Within LAK ΔSCF on r²SCAN geometries, a Hf atom (bonded to 1 H at 2.00 Å and 6 O at 2.06 to 2.48 Å; bonded to the added H; 2.7 Å into the orthorhombic Hf0.5Zr0.5O2 from the electrode's outer plane that the polarization points away from) at interstitial H (1.8 Å into the orthorhombic Hf0.5Zr0.5O2 from the electrode's outer plane that the polarization points away from) in a stack of TiN(111)/orthorhombic Hf<sub>0.5</sub>Zr<sub>0.5</sub>O<sub>2</sub>/TiN(111) stack (remark: atoms' shifts narrowly missed their lab check; one small model of the interface; the stack's own moments are left out; a final state screened by an electron from the metal, up to 1 eV under the poorly screened one; the oxide's binding energies are probably too high) is found to have a difference of the Hf 4f binding energy from that of gaseous HfF4 (the solid's counted from the Fermi level, and the gas's from the vacuum level) of -8.72 eV.